Simulation summary

| Compound | Space group | Theory | B0 [GPa] |
|---|---|---|---|
| hexagonal YAuSi | P63/mmc | r2SCAN | 107 |
| orthorhombic YAu6In | Pmm2 | r2SCAN | 118 |